Simulation summary

Calculations on Mo-site W in Chevrel-phase Mo₆BiSe₈ (1 in 12) with HSE06 hybrid DFT (remark: doubtful: the cells may differ in a second way, such as a distortion that only some of them made, so their differences needn't come from the stated change) yield an energy of substitution of 0.47 eV.

Calculations on a neutral Nb vacancy in Ta2NbN3 (space group P63/mmc) (48-atom cell, from the pure elements) with TM (remark: doubtful: it includes the strain energy of another functional's geometry) yield a formation energy of 3.23 eV.

Calculations on a neutral As-on-Cu antisite (12-fold site) in CaCu6As2 (space group P4/mmm) (36-atom cell) with HSEsol yield an electronic density of states near the Fermi level (within about 0.4 eV) of 0.214 states/eV per atom.

Calculations on Pu-site W in PuRuB₄ (space group Cmmm, #65) (1 in 4) with DFT-LDA (remark: not the ground state) yield an electronic density of states near the Fermi level (within about 0.4 eV) of 0.779 states/eV per atom, a degree of spin polarisation around EF of 58.36 %, a total spin magnetic moment of the cell of 12.61 μ_B and a maximum local spin moment of 3.973 μ_B.

With DFT-LDA, we obtain for the (101) surface of RhPd5 (space group P4/mmm) (10.6 Å film) (remark: doubtful) an electronic density of states near the Fermi level (within about 0.2 eV) of 2.182 states/eV per atom.

With r2SCAN+D3(BJ), we obtain for a sheet of GeSSe (space group Pmm2) (3 layers) (remark: doubtful) an electron affinity of 4.08 eV.

With r2SCAN+SOC, we obtain for NbV4Pt5 (space group P4/mmm) (remark: doubtful: it includes the strain energy of another functional's geometry) a formation enthalpy of -0.61 eV atom⁻¹.

With AM05, we obtain for the (112̄0) face of FeCoPt (space group P6̄m2, #187) (8.2 Å film) a work function φ of 4.75 eV.